Simulation summary

r2SCAN predicts that SrCa<sub>2</sub>O<sub>6</sub> in P-62m has a volume of 15.0 Å³/atom. r2SCAN predicts that NaCu3Mg4O12 in Im-3 has a net moment of 0.30 μB/atom. r²SCAN+U+rVV10 gives LuTiO3 in Pnma a volume of 11.2 Å³/atom. derived from G₀W₀@HSE06 gives Ba<sub>7</sub>O<sub>12</sub> in I4mm a widening of HSE06's gap by G0W0 of 1.16 eV. r2SCAN predicts that ZnPdRhCo in F-43m has an energy of formation of -0.22 eV/atom. r²SCAN+U predicts that OsMn<sub>2</sub>CoO<sub>6</sub> in P1 has an energy of formation of -1.60 eV/atom. r²SCAN+rVV10 gives PtK<sub>2</sub>I<sub>4</sub> in P4/mmm a net moment of 0.00 μB/atom. r²SCAN+U predicts that Rb2KFeF5 in Ima2 has a net moment of 0.00 μB/atom. r2SCAN gives Ru<sub>4</sub>Co<sub>3</sub>KO<sub>12</sub> in Im-3 an energy of formation of -1.24 eV/atom. vdW-DF-cx predicts that PtLi<sub>2</sub>Rb<sub>2</sub>Se<sub>3</sub> in Immm has a theoretical band gap of 0.98 eV. r2SCAN gives Cs2CrO3 in Cmcm a net moment of 0.00 μB/atom. r2SCAN gives Al<sub>3</sub>RhSc<sub>2</sub> in P6<sub>3</sub>/mmc a density of 4.43 g/cm³, an energy above competing phases of 20 meV/atom, a cohesive energy of 4.84 eV/atom and a states at Fermi level of 0.66 per eV per atom. r2SCAN predicts that RuPrSi<sub>2</sub> in P2<sub>1</sub>/m (remark: 4f moments left out) has a net moment of 0.00 μB/atom. HSE06 predicts that ZnRb<sub>3</sub>P<sub>2</sub>H in Cm has a theoretical least direct gap of 2.10 eV. r2SCAN predicts that half-Heusler SnPdTi has a volume of 19.6 Å³/atom. HSE06 gives KTlHgF6 in P-6 a theoretical least direct gap of 3.65 eV.